DFT results

* Er7Ir2Po2 (No. 44): r2SCAN (remark: 4f levels left out) average F binding energy at interstitial sites 5.80 eV/atom, volume expansion upon F insertion 2.3 %, number of F atoms inserted per formula unit 2, energy above the convex hull of competing phases when fully loaded with fluorine 29 meV atom⁻¹, average binding energy of inserted F 5.80 eV
* Pm2AsS (No. 141): r²SCAN+rVV10 (remark: 4f levels left out) average F binding energy at interstitial sites 4.62 eV/atom, volume expansion upon F insertion 8.4 %, energy above the convex hull of competing phases when fully loaded with fluorine 165 meV atom⁻¹, average binding energy of inserted F 4.62 eV, magnitude of the volume change per added F atom 8.3 Å3
* Ruddlesden-Popper Sr3Fe2O6, element: F: r²SCAN+U average F binding energy at interstitial sites 3.26 eV/atom, volume expansion upon F insertion 1.0 %, energy above the convex hull of competing phases when fully loaded with fluorine 32 meV atom⁻¹, magnitude of the volume change per added F atom 1.6 Å3, average binding energy of inserted F 3.26 eV